First-principles data

Crystal, Functional, Activation entropy ΔS‡ at 298 K and 1 bar for the singlet pathway from isolated reactants [J/(mol K)], Vibrational zero-point component of Δ‡H on the singlet PES referenced to the separated reactants [kJ/mol]
vapor-phase conversion of Rh(CH2CHCH2)3 and SiH2I2 into Rh(CH2CHCH2)2I and SiH2ICH2CHCH2 by exchange of ligands, ωB97X-D3(BJ), -192.2, 7.1